First-principles data

[DFT-PBEsol] amorphous InGaZnO4 with 6.9 OH/nm², band of the Ga-O stretch of OH bonded to Ga (the lower in wavenumber of 2 such; one mode per cell) at the reacting site before the step O-GaMe2* + H2O → O-GaMe(OH)* + CH4 (earlier: GaMe3 binds at O-H and loses Me as CH4), in-plane cell area of 1.2 nm² (remark: not checked against measurements; one small patch, and a learned potential made the glass; noisy force constants): infrared intensity (per cell, field normal to the surface) = 11 km/mol
[DFT-PBEsol] otherwise hydrogen-terminated Si(110) surface, band of the Si-H stretch of SiH bonded to three Si (2 modes per cell) beside the reacting site before the step SiH2Cl2(g) → SiH2Cl* + Cl* (at two bonded surface atoms (bare Si and bare Ge)), in-plane cell area of 1.3 nm² (remark: not checked against measurements): infrared intensity (per cell, field normal to the surface) = 18 km/mol
[r²SCAN+rVV10] β-Si3N4(0001) with surface densities of 6.0 nm⁻² for NH2 and 6.0 nm⁻² for NH, band of the antisymmetric N-H stretch of NH2 bonded to Si (one mode per cell) at the reacting site before the step N-H* + N-Hf(NH2)3* → (N)2Hf(NH2)2* + NH3 (earlier: HfCl4 binds at N-H and loses Cl as HCl, then NH3 replaces the grafted group's Cl with NH2, releasing HCl (three times)), in-plane cell area of 1.5 nm² (remark: not checked against measurements): infrared intensity (per cell, field normal to the surface) = 0.4 km/mol
[rev-vdW-DF2] hydroxyl-covered (0001) face of alpha-Al2O3 with 15.3 bridged OH groups/nm², band of the rock of CH3 bonded to Si (mixed with the bend of OH bonded to two Al; the highest in wavenumber of 3 such; 3 modes per cell) at the reacting site before the step O-SiMe3* + ZnEt2 → O-ZnEt* + SiMe3Et (earlier: SiMe3(NMe2) binds at O-H and loses NMe2 as HNMe2), in-plane cell area of 1.4 nm² (remark: not checked against measurements): infrared intensity (per cell, field normal to the surface) = 15 km/mol
[rev-vdW-DF2] Ge(111) with each topmost Ge atom capped by a single H, band of the Ge-Si stretch of Si bonded to three C and Ge (mixed with the skeletal bend at Si bonded to three C and Ge; one mode per cell) at the reacting site after the step Ge-H* + SiMe3(NMe2) → Ge-SiMe3* + HNMe2, in-plane cell area of 1.2 nm² (remark: not checked against measurements; the product may have lower forms): infrared intensity (per cell, field normal to the surface) = 4.0 km/mol
[DFT-PBEsol] α-cristobalite SiO2(101) surface with 4.9 single silanol groups per nm², band of the Hf-O stretch of O bonded to C and Hf (mixed with the skeletal bend at O bonded to C and Hf; one mode per cell) at the reacting site after the step O-HfCl3* + glycol → O-HfCl2(OCH2CH2OH)* + HCl (earlier: HfCl4 binds at O-H and loses Cl as HCl), in-plane cell area of 1.6 nm² (remark: not checked against measurements; another conformer than in r2SCAN+rVV10; the product may have lower forms): infrared intensity (per cell, field normal to the surface) = 3.4 km/mol
[DFT-PBEsol] bare monoclinic HfO2(-111), band of the antisymmetric N-C stretch of CH3 bonded to N (mixed with the rock of CH3 bonded to N; the lower in wavenumber of 2 such; one mode per cell) at the reacting site after the step SiMe2(NMe2)2 → SiMe2(NMe2)* + NMe2*, 1.3 nm² cell (remark: not checked against measurements; the product may have lower forms): infrared intensity (per cell, field normal to the surface) = 0.0 km/mol
[DFT-PBEsol] bare Mo(110) surface, band of the symmetric Mo-C stretch of C bonded to three Mo and O (one mode per cell) at the reacting site after the step CoCp(CO)2 → Co(C5H5)(CO)* + CO*, in-plane cell area of 1.1 nm² (remark: not checked against measurements; the product may have lower forms): infrared intensity (per cell, field normal to the surface) = 0.0 km/mol
[r²SCAN+rVV10] AlN(0001) with NH3 on one quarter of the topmost Al atoms and NH2 on all the others, band of the wag of NH2 bonded to Al (mixed with the torsion of NH3 bonded to Al; torsion of NH2 bonded to Al; the 4th highest in wavenumber of 4 such; 2 modes per cell), in-plane cell area of 1.0 nm² (remark: not checked against measurements; the slab has an unscreened polarization field): infrared intensity (per cell, field normal to the surface) = 1.3 km/mol
[DFT-PBEsol] hydroxylated h-La2O3(0001) slab carrying 10.0 OH groups per nm², band of the symmetric C-H stretch of CH3 bonded to Si (3 modes per cell) at the reacting site after the step O-H* + SiMe3(NMe2) → O-SiMe3* + HNMe2, in-plane cell area of 1.2 nm² (remark: not checked against measurements; one of several forms of this termination; the product may have lower forms; rough, from few k-points): infrared intensity (per cell, summed over both in-plane directions) = 23 km/mol
[DFT-PBEsol] bare Ni(111) surface, band of the symmetric Ni-Cl stretch of Cl bonded to three Ni (mixed with the motion of the slab's own bonds; one mode per cell) at the reacting site after the step MoO2Cl2 → MoO2Cl* + Cl*, in-plane cell area of 0.8 nm² (remark: not checked against measurements; the product may have lower forms): infrared intensity (per cell, field normal to the surface) = 0.6 km/mol
[r²SCAN+rVV10] bare Ru(0001) surface, band of the Ru-O stretch of O bonded to Ru (one mode per cell) at the reacting site after the step RuO4 → RuO3* + O*, in-plane cell area of 1.0 nm² (remark: not checked against measurements; the product may have lower forms): infrared intensity (per cell, field normal to the surface) = 78 km/mol
[r²SCAN+rVV10] bare Ir(111) surface, band of the bend of CH bonded to two C and Ru (the 6th highest in wavenumber of 6 such; 3 modes per cell) at the reacting site after the step RuCp2 → Ru(C5H5)* + C5H5*, in-plane cell area of 1.0 nm² (remark: not checked against measurements; the product may have lower forms): infrared intensity (per cell, field normal to the surface) = 27 km/mol
[r²SCAN+rVV10] bare Rh(111) surface, band of the bend of CH bonded to two C and Rh (the 2nd highest in wavenumber of 6 such; one mode per cell) at the reacting site after the step RuCp2 → Ru(C5H5)* + C5H5*, in-plane cell area of 1.0 nm² (remark: not checked against measurements; the product may have lower forms): infrared intensity (per cell, field normal to the surface) = 0.0 km/mol